PET-OMAD-S (machine-learned potential) run on Sc4ZrAg5 (space group P4/mmm, no. 123) finished: bulk modulus K = 90 GPa
HISS run on NbAuMg (space group P63/mmc) finished: mean atomic volume = 17.4 A^3/atom
r2SCAN+D3(BJ) run on MoH3F3 (space group R3m), at 12 GPa finished: mean atomic volume = 7.5 A^3/atom
r2SCAN+D3(BJ) run on Nb2WS4Te2 (space group P3m1, no. 156) finished: N(E) within ~0.2 eV of E_F = 0.818 states/eV per atom
HSE06 run on Cu8Sn3 (space group C2/m, no. 12) finished: enthalpy of formation = 0.01 eV per atom
HSE06 run on Pt4Cu3Sn (space group I4/mmm, no. 139) finished: calculated E_g = 0.00 eV
vdW-DF-cx run on C8H12N4 (space group P-1, no. 2), +2.4% [001] uniaxial strain, lateral dimensions fixed (remark: doubtful) finished: CBM effective mass = 5.46 mₑ
AM05 run on Ni3Pb (space group Pm-3m, no. 221) finished: reflectance (589 nm) = 63.99 %, refractive index n (λ = 589 nm) = 1.961, extinction coefficient at 589 nm = 3.607, refractive index n (λ = 193 nm) = 1.380, extinction coefficient at 193 nm = 1.965
r2SCAN run on 33R-SiC, under biaxial strain of -2.4% in the (10-10) plane finished: c-axis lattice parameter = 81.07 angstrom, crystallographic density D_x = 3.359 g/cm³, average nearest-neighbor distance ⟨d_NN⟩ = 1.853 angstrom, shortest center-to-vertex distance in the Si coordination polyhedron = 1.851 angstrom, longest Si–neighbour distance in the first coordination sphere = 1.877 angstrom, strain component in the direction normal to (10-10) = 0.790 %; vs experiment: unstrained SiC (33R, R3m): a = 3.08, c = 83.1 Å; unstrained SiC (phase not stated): density = 3.22 g/cm³ (whisker)
HSE06 run on SrCoSb (space group P63/mmc) (remark: doubtful: the run may have ended in a false, metastable or unconverged electronic or spin state) finished: mean atomic volume = 24.7 A^3/atom
MACE-MPA-0 (machine-learned potential) run on Bi2Te3 (space group R-3c, no. 167) finished: enthalpy of formation = -0.17 eV per atom; vs experiment: Bi2Te3 (R-3m): formation enthalpy = -17.9 kcal/mol (298 K, EMF)
rMS-RPBEl run on VPtGa (space group P63/mmc, no. 194) (remark: not the ground state; doubtful) finished: N(E) within ~0.2 eV of E_F = 1.080 states/eV per atom
LDA run on cyclohexasulfur (S), at 8 GPa finished: calculated E_g = 1.43 eV; vs experiment: S (native sulfur, Fddd) at ambient pressure: band gap = 2.6 eV (approximate)
r2SCAN run on In5P2BiSb2 (space group R3m, no. 160) finished: mean atomic volume = 31.8 A^3/atom
SCAN+rVV10 run on Ba2CuO3 (space group Immm) finished: N(E) within ~0.2 eV of E_F = 0.115 states/eV per atom
PBEsol run on sillimanite (Al2SiO5) (space group Pnma) finished: enthalpy of formation = -3.04 eV per atom; vs experiment: formation enthalpy = -2586.7 kJ/mol (sillimanite, 298 K)